optB86b-vdW on r2SCAN geometries run on NbAl₃ in #139, Al-site Y, the lowest of the inequivalent sites, rich limits set by the pure elements or spontaneous vacancies, ignoring other compounds (remark: not checked against measurements) finished: solution energy of Y under Nb-rich conditions, relative to bulk Y = 1.04 eV, solution energy of Y under Al-rich conditions, relative to bulk Y = 1.60 eV
HSE06 hybrid DFT run on ordered Hf₀.₅Zr₀.₅O₂ in #7, O-site C complexed with Hf-site Si, polar orthorhombic phase, Hf and Zr in alternate (001) planes, charge -1, spin 1/2, on the O site with 2 Hf and 2 Zr at a mean 2.19 Å, about C1 symmetry, nucleus: Si with 3 O at 1.67 to 1.74 Å and 1 C at 1.87 Å, part of the defect, 1.87 Å from the atom with the most spin (remark: this charge is never the stable one) finished: net unpaired spin inside the atomic Voronoi polyhedron = 0.001 electrons, PAW-sphere s spin population of the atom = -0.005 electrons, site-projected net spin of p character (PAW sphere) = -0.005 electrons, d-orbital spin population in the atom's PAW sphere = 0.004 electrons
rev-vdW-DF2 with spin-orbit coupling run on a bilayer of α-In2Se3-type Ga2Te3 (fourfold side down) in AbBcA BcCaB stacking, sites lettered from the bottom, anions in capitals (remark: not checked against measurements; rough, as the gap is nearly or fully closed; a layer's own planes slip at some shifts, so it may keep its form only by symmetry) finished: absolute Γ-point VBM position (referenced to the vacuum above) = -5.155 eV, wavefunction weight on layer 1 from the bottom at the valence band edge Ev = 2 %, wavefunction weight on layer 2 from the bottom at the valence band edge Ev = 98 %, EC − E_vac (vacuum above, CBM at k = Γ + 0.96(M − Γ)) = -5.276 eV, fraction of the CBM state localized on layer 1 from the bottom = 65 %, fraction of the CBM state localized on layer 2 from the bottom = 35 %
r2SCAN meta-GGA run on WC in P-6m2, WC-type structure, under a constant hydrostatic pressure of 8 GPa, in tension along [0001], other stresses relaxed, stress and strain counted from the hydrostatic state finished: bond distance r_W–C (bond with the largest elongation, ε_tensile = 0%) = 2.186 Å, bond distance r_W–C (bond with the largest elongation, ε_tensile = 1%) = 2.192 Å, bond distance r_W–C (bond with the largest elongation, ε_tensile = 2.5%) = 2.203 Å, bond distance r_W–C (bond with the largest elongation, ε_tensile = 5%) = 2.221 Å, bond distance r_W–C (bond with the largest elongation, ε_tensile = 7.5%) = 2.240 Å, bond distance r_W–C (bond with the largest elongation, ε_tensile = 10%) = 2.260 Å
binary-encounter-Bethe (BEB) theory on G0W0 levels//ωB97X-D3(BJ) run on gaseous AuMe, name: methylgold (remark: not checked against measurements) finished: electron-impact TICS at 70 eV = 10.5 Å², electron-impact TICS at 100 eV = 10.2 Å², electron-impact TICS at 200 eV = 8.22 Å², electron-impact TICS at 500 eV = 4.90 Å², electron-impact TICS at 1000 eV = 2.99 Å²
binary-encounter-Bethe (BEB) theory on G0W0 levels//ωB97X-D3(BJ) run on gaseous GeH2(C2H4), name: (ethylene)dihydridogermanium (remark: not checked against measurements) finished: electron collisional ionisation rate coefficient in a Maxwellian plasma with kT_e = 2 eV = 6.9e-16 m³/s, electron collisional ionisation rate coefficient in a Maxwellian plasma with kT_e = 3 eV = 4.2e-15 m³/s, electron collisional ionisation rate coefficient in a Maxwellian plasma with kT_e = 5 eV = 2.2e-14 m³/s, electron collisional ionisation rate coefficient in a Maxwellian plasma with kT_e = 10 eV = 9.3e-14 m³/s
r2SCAN+rVV10 run on bare Cu(111), surface Cu atom (bonded to 9 Cu, and to O of the adsorbate; level with the adsorbate-free surface's top heavy atom; one of 3 alike) beside intact adsorbed OCH3, coverage 1.14 per nm² finished: minimum bond distance r_min(Cu–Cu) = 2.46 Å, maximum bond distance r_max(Cu–Cu) = 2.67 Å, length of the Cu-O bond to the adsorbed species = 2.00 Å
PBEsol on r2SCAN geometries run on Ti on Pd's site in amorphous Pd80Si20, mean over sites (remark: not checked against measurements; a learned potential made the glass; sites were chosen for an easy hop of the host's atom) finished: binding energy with an adjacent palladium vacancy, positive when binding is favorable = -0.10 eV, vacancy exchange barrier with a neighboring Pd vacancy = 0.43 eV
binary-encounter-Bethe (BEB) theory on G0W0 levels//ωB97X-D3(BJ) run on gaseous Y(allyl)3, name: tris(allyl)yttrium (remark: not checked against measurements) finished: electron-impact TICS at 50 eV = 29.3 Å², electron-impact TICS at 70 eV = 30.4 Å², electron-impact TICS at 100 eV = 29.1 Å², electron-impact TICS at 200 eV = 22.6 Å², electron-impact TICS at 500 eV = 13.0 Å², electron-impact TICS at 1000 eV = 7.83 Å²
optB86b-vdW run on AbbA AbbA stacking of a parallel GaS bilayer, at +2% biaxial strain, sites lettered from the bottom, anions in capitals (remark: not checked against measurements) finished: total energy relative to the AbbA BccB-stacked bilayer = 71.57 meV per unit cell, interlayer distance between facing atomic planes = 3.731 Å
RPBE//r2SCAN+rVV10 run on Si(100)-(2×1) with H-Si-Si-H surface dimers, reaction Si-H* + CoCp2 → Si-C5H5* + CoH(C5H5) (ligand's swap with surface hydrogen), 1.18 nm² cell (remark: not checked against measurements) finished: reactant adsorption energy (negative if bound) = 0.27 eV, reaction energy with both reactants and products at infinite separation = 2.28 eV, energy of reaction from isolated reactants to isolated products, at the best site identified = 2.34 eV, E_rxn with the gaseous product still adsorbed, relative to the separated reactants = 1.44 eV, E_des of the gaseous product = 0.84 eV
HISS run on oxygen vacancy close to the Si(001)–SiO₂ interface in structural model 2, 5.2 Å into the amorphous SiO2 from interface 1 (remark: one site in one model; shallow levels aren't counted) finished: q for all EF within the Si band gap = 0.00 e
PBEsol on HSE06 geometries run on C in #227, Li on a lattice site, charge -1, spin 1, about Cs symmetry finished: total net spin on carbon atoms = 1.80 electrons, total net spin on lithium atoms = 0.20 electrons
PBEsol on HSE06 geometries run on hafnon (HfSiO₄), Hf-site Sn, charge -1, spin 1/2, about D2d symmetry, nucleus: Sn with 8 O at 2.20 to 2.40 Å, part of the defect and with the most spin (remark: this charge is never the stable one) finished: net unpaired spin inside the atomic Voronoi polyhedron = 0.404 electrons
HSE06 on r2SCAN geometries run on amorphous In-Ga-Zn oxide (In:Ga:Zn = 2:3:1), 102 O atoms, defect-free, quenched sample 8 (remark: such values missed their lab check; a learned potential made the glass) finished: avg. ¹⁷O QCC magnitude (C_Q, all sites) = 4.39 MHz, ⟨abs(C_Q)⟩ of ¹⁷O over the 63 sites with 3 metal–O bonds each = 5.22 MHz, ⟨abs(C_Q)⟩ of ¹⁷O over the 39 sites with 4 metal–O bonds each = 3.05 MHz
LC-ωPBE-D3(BJ)/SMD//B3LYP-D4 run on aqueous cleavage of the Si-H bond of SiH2(CH3)-H (a cluster model of hydrogen-rich SiC or SiCO) by water, 3 further explicit waters, in pure water, direct path with no adduct (remark: this method missed its lab check) finished: Δ‡G at 25 °C (greatest increase from the reactants or any preceding local minimum) = 135.6 kJ/mol, lg(k/s⁻¹) per bond from Eyring theory in pure H2O at 25 °C = -11.0
B3LYP-D4/C-PCM run on third transition state (TS3) in the mechanism by which HF breaks the Ga–As bond of Ga(OH)₂(H₂O)-AsH₂ (a cluster representing GaAs) in water, 4 further explicit waters, etchant at 1 mol/L, a path on which the metal first binds the new group; at this point: Ga-As breaks finished: internuclear distance of the scissile Ga–As bond to the leaving group = 3.297 Å, magnitude of the imaginary vibrational frequency = 32 1/cm
HSE06 hybrid DFT run on wurtzite AlN in P63mc, Ag on Al's site, net spin 2 μB at charge 0 and 1 μB at charge -1 finished: (0/−1) defect level above the top of the valence band = 1.72 eV, (0/−1) defect level below the bottom of the conduction band = 3.88 eV
HSE06 on r2SCAN geometries run on amorphous In-Ga-Zn-O (In:Ga:Zn = 1:1:4), Zn atom (bonded to 4 O; 3.49 Å from the defect) at an O vacancy holding one H (charge +1; as H on metal; the missing O was bonded to 2 Ga and 2 Zn; nearest metals Ga at 1.8 Å, Ga at 1.9 Å, Zn at 2.5 Å, Zn at 2.7 Å and Zn at 3.3 Å) (remark: such values missed their lab check; a learned potential made the glass; includes a lasting rearrangement of the glass) finished: ⁶⁷Zn quadrupolar coupling constant C_Q = 14.3 MHz
LAK with a full core hole on r2SCAN geometries run on amorphous In-Ga-Zn-O (In:Ga:Zn = 1:2:1), O atom (of a hydroxyl; neighbours Ga at 1.88 Å (which has 4 O), In at 2.11 Å (4 O); H at 1.005 Å; 1.0 Å from the defect) at interstitial H (charge +1; as a hydroxyl; nearest metals Ga at 2.4 Å, Ga at 2.5 Å, In at 2.6 Å, Ga at 2.7 Å and In at 3.0 Å) (remark: such values missed their lab check; a learned potential made the glass) finished: O K-edge XAS onset shift vs. the same atom in the defect-free structure = 2.13 eV, change in oxygen K-edge X-ray absorption centroid energy from that of the same atom without the defect = 1.28 eV
DD-PBE0 on r2SCAN geometries run on an extra Sr atom in amorphous La2O3, charge +2, Fermi level at mid-gap, mean over cells' lowest sites (remark: not checked against measurements; a learned potential made the glass; the glass settled further in some cells; this method may prefer other sites) finished: E_sol vs. isolated Sr atom = -6.55 eV
transition-state theory on ωB97M-V//r2SCAN+rVV10 run on β-ZrF4(-111), ligand transfer F* + Zn(CH3)2 → CH3* + ZnF(CH3), which hands CH3 to a top Zr atom (originally bonded to 6 F), 1.80 nm² cell (remark: r2SCAN+rVV10 missed its lab check on barriers; the products lie above the transition state) finished: log10 of the reaction rate per free site (s⁻¹) from the gas at 1 Torr and 150 °C = -1.8, log10 of the reaction rate per free site (s⁻¹) from the gas at 1 Torr and 250 °C = -1.2, log10 of the reaction rate per free site (s⁻¹) from the gas at 1 Torr and 350 °C = -0.8, log10 of the rate coefficient in s⁻¹ for crossing the activation barrier from the adsorbed state, 150 °C = 3.1, log10 of the rate coefficient in s⁻¹ for crossing the activation barrier from the adsorbed state, 250 °C = 4.7, log10 of the rate coefficient in s⁻¹ for crossing the activation barrier from the adsorbed state, 350 °C = 5.8
r2SCAN+rVV10 run on Sc/F co-substituted polar orthorhombic Hf₀.₅Zr₀.₅O₂, Sc at 3.12% of the cation sublattice and F at 1.56% of the anion sublattice, stress-free, one quasi-random Zr16Hf15ScO63F cell, single domain, axis 1 the long one and 3 along the polarization as counted from fluorite finished: clamped-ion piezoelectric coefficient e33 = 0.63 C m⁻², internal-strain contribution to the piezoelectric constant e33 = -2.08 C m⁻², clamped-ion C33 = 434 GPa
HSE06 on r2SCAN geometries run on amorphous ternary oxide containing indium and gallium in a mole ratio of 2 to 1, In atom (bonded to 4 O; 3.41 Å from the defect) at interstitial H (charge -1; as H on metal; nearest metals In at 1.7 Å, Ga at 2.6 Å, In at 2.8 Å, In at 3.0 Å and In at 3.4 Å) (remark: such values missed their lab check, which had only other elements; a learned potential made the glass; usually not the lowest form at this charge; includes a lasting rearrangement of the glass) finished: ¹¹⁵In nuclear quadrupole coupling constant (C_Q) = -201 MHz
r2SCAN meta-GGA run on NbC in #225, Ag diffusing by the vacancy mechanism, on Nb's site, paired with a vacancy of Nb (remark: not checked against measurements; an upper bound; activation energies built on it missed their lab check) finished: 3D migration barrier = 3.47 eV, highest saddle-point energy for solute jumps, relative to the most stable solute–vacancy pair = 2.29 eV
r2SCAN meta-GGA run on ferroelectric LiNbO3 in R3c, Rh on Li's site finished: Bader charge of the Rh atom in charge state +5 = 1.99 e, Bader charge of the Rh atom in charge state +4 = 1.85 e, Bader charge of the Rh atom in charge state +3 = 1.66 e, Bader charge of the Rh atom in charge state +2 = 1.39 e, Bader charge of the Rh atom in charge state 0 = 0.86 e, Bader charge of the Rh atom in charge state -2 = 0.18 e
LAK on r2SCAN geometries run on amorphous In-Ga-Zn-O (In:Ga:Zn = 2:1:3), O atom (bonded to 1 In and 3 Zn; 3.48 Å from the defect) at interstitial H (charge +1; as a hydroxyl; nearest metals Zn at 2.2 Å, Zn at 2.4 Å, Zn at 2.4 Å, Zn at 2.5 Å and Zn at 3.2 Å) (remark: such values missed their lab check; a learned potential made the glass; includes a lasting rearrangement of the glass) finished: ¹⁷O quadrupolar coupling constant C_Q = -3.14 MHz
PBEsol ΔSCF on r2SCAN+rVV10 geometries run on Si₀.₅Ge₀.₅(100)-(2×1):Cl with one Cl per dimer atom, C atom (in C2H5; bonded to 2 H and C, and to Ge of the surface) of reacted GaEt3 (split into C4H10ClGa (with Cl from the slab, on Cl) and C2H5 (on Ge)), coverage 0.82 per nm² (remark: its lab check passed, but had no case like this; one random arrangement of the alloy; other products may be lower) finished: C 1s binding energy (referenced to the vacuum level of the adsorbate-free surface, calibrated to one measured line) = 289.47 eV
harmonic transition-state theory on rev-vdW-DF2 run on Mo((CH₃)₃CN)2(N(CH₃)₂)2* → Mo((CH₃)₃CN)(N(CH₃)₂)2* + (CH₃)₃CN* step on Mo(110) with a preadsorbed CH₃ layer of 5.7 nm⁻², 1.75 nm² cell (remark: this method missed its lab check on clean surfaces' barriers; getting through the layer probably has a higher barrier; may be too fast, as any rise to the separated fragments isn't counted) finished: log10 k_fwd (s⁻¹) at 200 °C = -2.6, log10 k_fwd (s⁻¹) at 300 °C = -1.1, log10 k_fwd (s⁻¹) at 400 °C = 0.0, common logarithm of the reaction probability per surface collision from the gas phase at 300 °C, layer blocking not included = -13.2
PBEsol on HSE06 geometries run on zincite (ZnO), Zn-site Rh, charge +2, spin 1/2, about Cs symmetry, nucleus: Zn with 4 O at 1.94 to 2.00 Å, 3.4 Å from the atom with the most spin, mean of 2 alike finished: CQ(⁶⁷Zn) = 18.0 MHz, net unpaired spin inside the atomic Voronoi polyhedron = 0.015 electrons
r2SCAN meta-GGA run on Ga atom inserted into amorphous Ta₄₀W₃₅Si₂₅, relaxed from the largest voids, mean over sites (remark: this method missed its lab check; a learned potential made the glass; other atoms move most in some hops; some hops don't start from their lowest state; the glass settled further at some sites; single hops understate the barrier to diffusion) finished: migration barrier of the lowest-energy single hop, relative to its starting site = 1.22 eV
r2SCAN meta-GGA run on amorphous InGaZnO4, Zn atom (with a share of the trapped electrons; neighbours O at 1.92, 1.99 and 2.04 Å; nearest metal Zn at 2.47 Å; 1.81 Å from the defect) at an O vacancy with one H 2.7 Å away (charge -1; as H on metal; the missing O was bonded to 1 In and 2 Zn; the metals nearest to the vacant site are Zn at 1.2 Å, Zn at 1.8 Å, In at 2.3 Å, Ga at 2.9 Å and Ga at 2.9 Å) (remark: such values missed their lab check; a learned potential made the glass; metals trap two of the electrons, and in HSE06 such forms are almost never as stable as charge +1) finished: ⁶⁷Zn quadrupolar coupling constant C_Q = -14.1 MHz, EFG asymmetry parameter η = 0.46